Simulation summary

According to DFT-HSE06, NbW2S6 (Cm) (remark: doubtful: it includes the strain energy of another functional's geometry) has a formation energy from the elements of -1.0 eV per atom. According to rSCAN, MnVO4 (Cmmm) (remark: doubtful) has a density of states within about 0.2 eV of the Fermi energy of 0.278 states/eV per atom, a spin polarization ratio near the Fermi energy of 99.98 % and a largest local magnetic moment (spin contribution) of 3.055 μB.